Simulation summary

r2SCAN+rVV10 gives an m-ZrO2 (-101) slab in vacuum (P21/c, 8 cation layers) (with 3 × (O replaced by NH) on each face per 35 Å² cell) (remark: not checked against measurements) an average Bader charge per cation in cation layer 1 from each surface, both sides averaged of 2.55 e, an average Bader charge per cation in cation layer 2 from each surface, both sides averaged of 2.60 e, an average Bader charge per cation in cation layer 3 from each surface, both sides averaged of 2.65 e and an average Bader charge per cation in cation layer 4 from each surface, both sides averaged of 2.68 e. r2SCAN+rVV10 gives an m-Hf0.5Zr0.5O2 (110) slab in vacuum (P21/c, 8 cation layers) (Hf and Zr in alternate planes, with 3 H2O taken up on each face per 38 Å² cell) (remark: not checked against measurements; sensitive to the arrangement of H) an average cation Bader charge in cation layer 1 (counted from the surface with the higher vacuum level) of 2.69 e, an average cation Bader charge in cation layer 2 (counted from the surface with the higher vacuum level) of 2.67 e, an average cation Bader charge in cation layer 3 (counted from the surface with the higher vacuum level) of 2.67 e, an average cation Bader charge in cation layer 4 (counted from the surface with the higher vacuum level) of 2.67 e, an average cation Bader charge in cation layer 5 (counted from the surface with the higher vacuum level) of 2.67 e and an average cation Bader charge in cation layer 6 (counted from the surface with the higher vacuum level) of 2.66 e. r2SCAN+rVV10 predicts that an isolated slab with 6 metal-atom layers built from bulk ferroelectric Pca21 HfO2 in the (001) orientation (polar axis c, with 1 HCl taken up on each face per 26 Å² cell, faces named by its polarization as cut) (remark: not checked against measurements; the film left that phase as it relaxed, and what it became depends on the search) has an average cation Bader charge in cation layer 1 (counted from the positive polar surface) of 2.60 e, an average cation Bader charge in cation layer 2 (counted from the positive polar surface) of 2.65 e, an average cation Bader charge in cation layer 3 (counted from the positive polar surface) of 2.65 e, an average cation Bader charge in cation layer 4 (counted from the positive polar surface) of 2.65 e, an average cation Bader charge in cation layer 5 (counted from the positive polar surface) of 2.65 e and an average cation Bader charge in cation layer 6 (counted from the positive polar surface) of 2.61 e. r2SCAN+rVV10 gives a freestanding anatase (I41/amd) TiO2 (112) slab with 6 cation layers (with 3 HF taken up on each face per 29 Å² cell) (remark: not checked against measurements) an average Bader charge per cation in cation layer 1 from each surface, both sides averaged of 2.41 e, an average Bader charge per cation in cation layer 2 from each surface, both sides averaged of 2.36 e and an average Bader charge per cation in cation layer 3 from each surface, both sides averaged of 2.36 e.